Calculated properties

1. breaking of the Ge-Si bond in a cluster model of SiGe, GeHF<sub>2</sub>-SiH<sub>3</sub>, on reaction with OH⁻ in the aqueous phase, associative pathway, 3 additional explicit waters, etchant concentration 1 mol/L: LC-ωPBE-D3(BJ)/SMD//B3LYP-D4 (remark: this method missed its lab check) Gibbs energy of the reactant complex relative to the separated reactants (25 °C) 35.6 kJ/mol, Gibbs energy of the first intermediate relative to the separated reactants (adduct, 25 °C) -45.3 kJ/mol, Gibbs energy of the second intermediate relative to the separated reactants (with the bond broken and a new group on the center, 25 °C) 93.4 kJ/mol, Gibbs energy of the product complex relative to the separated reactants (25 °C) -73.5 kJ/mol
2. aqueous cleavage of the Si-O bond of Si(CH3)(OCH3)(CH2OC(O)(C(CH3)(=CH2)))-OCH3 by acid hydrolysis with H3O⁺, associative pathway, 3 additional explicit waters, etchant concentration 1 mol/L: ωB97M-V/SMD//B3LYP-D4 (remark: this method missed its lab check; probably too high, as the hydronium must stay beside the bond) Gibbs energy of the reactant complex relative to the separated reactants (25 °C) 22.6 kJ/mol, Gibbs energy of the first transition state relative to the separated reactants (Si-O forms and H transfer, 25 °C) 62.6 kJ/mol, Gibbs energy of the intermediate relative to the separated reactants (adduct, 25 °C) 60.0 kJ/mol, Gibbs energy of the second transition state relative to the separated reactants (Si-O breaks and H transfer, 25 °C) 64.3 kJ/mol, Gibbs energy of the product complex relative to the separated reactants (25 °C) 26.0 kJ/mol